Simulation summary

HSE predicts that IrRu3 (P6_3/mmc) has a density of electronic states g(E) within roughly 0.2 eV on either side of the Fermi level of 0.700 states/eV per atom.
GGA-PBEsol predicts that Al2CuSc3 (P4/mmm) has a density of electronic states g(E) within roughly 0.2 eV on either side of the Fermi level of 0.664 states/eV per atom, a modulus of rigidity (Hill average) of 46.70 GPa, a modulus of elasticity (Hill average) of 118.6 GPa, an elastic stiffness constant C11 of 128.4 GPa, an elastic stiffness constant C12 of 54.32 GPa and an elastic stiffness constant C13 of 75.85 GPa.
HSE gives CrWTiC3 (P3m1) (in the TiWTaC3 lattice) a density of electronic states g(E) within roughly 0.2 eV on either side of the Fermi level of 0.196 states/eV per atom, a spin polarisation of the electronic states near the Fermi level of 23.73 % and a largest single-site spin moment (m_max) of 2.604 μ_B.
SOGGA11 gives NiNb (P4/mmm) (in the VNi lattice) a density of electronic states g(E) within roughly 0.2 eV on either side of the Fermi level of 0.724 states/eV per atom, a Fermi-surface average of vF of 5.088 10⁵ m/s and a largest single-site spin moment (m_max) of 0.000 μ_B.
GGA-PBEsol predicts that ruthenium oxide (P4_2/mnm) (biaxially strained by +1.5% in the (110) plane) has a density of electronic states g(E) within roughly 0.2 eV on either side of the Fermi level of 0.599 states/eV per atom, an elastic strain energy of 9.772 meV atom⁻¹ and an average of the two in-plane principal stresses (tension taken as positive) of 9.779 GPa.
r²SCAN predicts that V3B4 (Immm) (on the lattice of Mo3B4) has a density of electronic states g(E) within roughly 0.2 eV on either side of the Fermi level of 0.467 states/eV per atom.
GGA-PBEsol gives SnCuAs (P6_3mc) a density of electronic states g(E) within roughly 0.2 eV on either side of the Fermi level of 0.359 states/eV per atom.
HSE predicts that RhTaP (P-62m) has a density of electronic states g(E) within roughly 0.2 eV on either side of the Fermi level of 0.368 states/eV per atom.
r²SCAN predicts that Hg2Ge2Bi3As (C2) has a density of electronic states g(E) within roughly 0.2 eV on either side of the Fermi level of 0.101 states/eV per atom.
Experiment gives Mn2As (P4/nmm) an ordered moment of 3.5 μB (tetragonal, for Mn, 290 K, Mn II site). HSE gives dimanganese arsenide (P4/nmm) a density of electronic states g(E) within roughly 0.2 eV on either side of the Fermi level of 0.200 states/eV per atom, a spin polarisation of the electronic states near the Fermi level of -18.20 % and a largest single-site spin moment (m_max) of 4.446 μ_B.
r²SCAN+rVV10 predicts that ZnIrTa (Imm2) has a density of electronic states g(E) within roughly 0.2 eV on either side of the Fermi level of 0.506 states/eV per atom and a Fermi-surface average of vF of 5.177 10⁵ m/s.
r²SCAN+SOC gives AlAu3 (P4/mmm) a density of electronic states g(E) within roughly 0.2 eV on either side of the Fermi level of 0.315 states/eV per atom.
GGA-PBEsol gives NbWV2Ge2 (P4mm) a density of electronic states g(E) within roughly 0.2 eV on either side of the Fermi level of 0.725 states/eV per atom.
HSE gives Al2TiHf3C2 (P3m1) a density of electronic states g(E) within roughly 0.2 eV on either side of the Fermi level of 0.233 states/eV per atom.
r²SCAN gives TiIr7 (Fm-3m) (-1% biaxial strain in the (001) plane) a density of electronic states g(E) within roughly 0.2 eV on either side of the Fermi level of 0.568 states/eV per atom, an elastic strain energy of 5.727 meV atom⁻¹ and an average of the two in-plane principal stresses (tension taken as positive) of -6.602 GPa.
r²SCAN gives BiZn4CsAs2 (P4/mmm) (+2% uniaxial deformation along [001]) a density of electronic states g(E) within roughly 0.2 eV on either side of the Fermi level of 0.079 states/eV per atom, an elastic strain energy of 1.375 meV atom⁻¹ and a uniaxial stress σ (positive in tension) of 0.817 GPa.